Crystal  Symmetry  Case  Theory  Remark  Result  measured
awaruite (Ni₃Fe)  -  -  DFT (r2SCAN)  -  net spin moment 1.30 μ_B/atom  saturation moment per atom 1.2 μB (Cu3Au type, ordered, approximate)
CaSc₄Ga₅  P4/mmm, tetragonal  -  DFT (r2SCAN)  -  a-axis lattice constant 3.403 Å; c-axis lattice parameter 16.94 Å; ρ 4.813 g/cc; mean nearest-neighbour distance 2.913 Å; shortest interatomic distance 2.873 Å  -
Hf₂Ti₂CN₃  P4/mmm, tetragonal  substitutional oxygen on the carbon site, 1 out of 4  DFT (LDA)  doubtful: it includes the strain energy of another functional's geometry  substitution energy -4.26 eV  -
YNi₂Ga  -  film with its surfaces parallel to the (11-20) planes, around 12 Å in thickness, indices relative to the ordered structure's axes  DFT (r2SCAN)  -  work function Φ 4.15 eV  -
Ca4IrO6  R-3c  V substituting for Ir, 1 in 4  r²SCAN+rVV10  -  substitution energy -5.72 eV  -
Ag₂SiS₃  Cmc2₁, orthorhombic  -  PET-OMat-S (machine-learned potential)  -  enthalpy of formation -0.38 eV atom⁻¹  -
InGa₃AlP₅  Imm2, orthorhombic  substitutional arsenic on the phosphorus site (site 3 of 5), dopant: As, 4%  hybrid DFT (HSE06)  -  a-axis lattice constant 3.927 Å; cell parameter along the b axis 3.926 Å; c-axis lattice parameter 27.91 Å; average of the 4 shortest interatomic distances from the doping site 2.510 Å; change in average atomic volume 0.417 %  -
LaHfAu₂Ga₂ (11-20)  P-6m2, hexagonal  6.7 Å thick layer  DFT (r2SCAN)  -  work function Φ 4.01 eV  -
MgCdZn₂O₄ (100)  I-4m2, tetragonal  8.8 Å thick layer  DFT (PBEsol)  -  VBM depth below vacuum 4.59 eV  -
HfZrCSi  P4/mmm  -  optB86b-vdW  doubtful: it includes the strain energy of another functional's geometry  enthalpy of formation -0.45 eV atom⁻¹  -
Cr₂HfZrN₄  R3m, rhombohedral  substitutional carbon on the nitrogen site (site 4 of 8), dopant: C, 4.17%  DFT (r2SCAN)  -  density of states within about 0.4 eV of the Fermi energy 0.243 states/eV per atom; spin polarization near the Fermi level -21.55 %; total spin moment m_s of the cell 28.18 Bohr magnetons; maximum atom-resolved spin moment 2.728 Bohr magnetons  -
Hf₄InSn (101)  P4/mcc, tetragonal  6.5 Å thick layer  hybrid DFT (HSE06)  -  calculated energy gap 0.00 eV  -
Co4ZnGa3  R-3m  (11-20) surface, 6.0 Å film  DFT (PBEsol)  -  work function Φ 4.91 eV  -
tetragonal Pt₃Al  P4/mbm, tetragonal  substitutional copper on the platinum site (site 2 of 3), 1 out of 24  DFT (r2SCAN)  -  a-axis lattice constant 5.450 Å; c-axis lattice parameter 7.891 Å; average of the 13 shortest interatomic distances from the doping site 2.785 Å; change in average atomic volume -0.658 %  -
NpB₁₂ (neptunium dodecaboride)  Fm-3m, cubic  (001) surface, 11.1 Å thick layer  DFT (r2SCAN)  -  density of states within about 0.2 eV of the Fermi energy 0.160 states/eV per atom; spin polarization near the Fermi level -27.52 %; maximum atom-resolved spin moment 3.307 Bohr magnetons  -
Ru₂CoAg  P3m1, trigonal  -  DFT (PBEsol)  -  isotropic aggregate V_P 5.589 km/s; transverse wave speed c_T in a polycrystalline solid 2.937 km/s; Debye characteristic temperature from elastic data 410.3 K  -
Sc3Sb2S  P-3m1  (11-20) surface, 7.8 Å film  DFT (r2SCAN)  -  surface energy per unit area 0.98 J/m2  -
Rb₂ReI₆ (111)  Fm-3m, cubic  6.5 Å thick layer  HSE12  not the ground state  calculated energy gap 2.71 eV  -
Nb₃Ti₅C₈  R3m, rhombohedral  substitutional boron on the carbon site (site 2 of 8), dopant: B, 4.17%  r²SCAN+rVV10  -  density of states within about 0.4 eV of the Fermi energy 0.247 states/eV per atom  -
BaSiSe₃  C2/m, monoclinic  substitutional arsenic on the selenium site (3-fold site), dopant: As, 4.17%  DFT (PBEsol)  -  total spin moment m_s of the cell 1 Bohr magnetons; maximum atom-resolved spin moment 0.301 Bohr magnetons  -
Cu₂HfSe₃  P2₁/m, monoclinic  -  hybrid DFT (HSE06)  -  onset of the high-absorption region (α ≥ 10/μm) 2.376 eV; reflectance at 589 nm 31.89 %; optical constant n at 589 nm 3.559; absorption index k at 589 nm 0.339; optical constant n at 193 nm 2.146; absorption index k at 193 nm 1.447  -
ScBiSb2Te6  Cm  neutral Sb vacancy (site 1 of 2), 30-atom cell  rVV10  doubtful: the moment doesn't fit the electron count, so bands are partly filled on this k-mesh  total spin moment m_s of the cell 0.573 Bohr magnetons; maximum atom-resolved spin moment 0.107 Bohr magnetons  -
Zr₂Ni₂Au  P4/mbm, tetragonal  -  hybrid DFT (HSE06)  -  calculated energy gap 0.00 eV  -
HfTiCu  -  film with its surfaces parallel to the (110) planes, approx. thickness 11 Å, Pd instead of the outermost Cu  hybrid DFT (HSE06)  doubtful  work function Φ 4.14 eV  -